First-principles data

With r2SCAN+U, we obtain for triclinic Cu6Ge5O14(CO4) (space group #2) a shear modulus μ of 26 GPa and an E of 70 GPa. Calculations on the (110) face of orthorhombic Pd6SiSb (space group #26) with r2SCAN meta-GGA yield a surface energy σ of 1.2 J/m^2. Calculations on Zn3BeTe4 (space group R3m) with r2SCAN+rVV10 yield a shear modulus μ of 28 GPa and an E of 71 GPa. With r2SCAN meta-GGA, we obtain for the (100) face of monoclinic CdZnGaAlSbAsS2 (space group #4) a surface energy σ of 0.3 J/m^2. Calculations on VW3C4 (space group P63/mmc) with r2SCAN meta-GGA yield a bulk modulus K of 373 GPa. Calculations on tetragonal ordered InAs0.25P0.75 (space group #121) with r2SCANh yield a calculated band gap of 1.3 eV. Calculations on the (110) face of chalcopyrite copper indium sulfide (space group #122) with RPBE yield a RPBE adsorption energy of H of 0.28 eV. Calculations on orthorhombic Mg3TeO6 (magnesium orthotellurate) (space group #33) with r2SCAN meta-GGA yield a bulk modulus K of 135 GPa. Calculations on the (013) face of orthorhombic Ti2RuIr2GeSi (space group #24) with r2SCAN meta-GGA yield a surface energy σ of 2.3 J/m^2. With r2SCAN meta-GGA, we obtain for rhombohedral Pb2O3 (lead sesquioxide) (space group #148) (remark: with spin-orbit coupling) a formation energy ΔE_cp relative to the most competing phases of 32 meV per atom. With r2SCAN meta-GGA, we obtain for rhombohedral Ti2AsSe2 (space group #166) a volume per atom of 21 Å3/atom. Calculations on NbVO5 (space group Pmn21) with HSE06 hybrid DFT yield a calculated minimum vertical gap between the valence and conduction bands of 3.55 eV and a calculated band gap including spin-orbit coupling of 3.21 eV.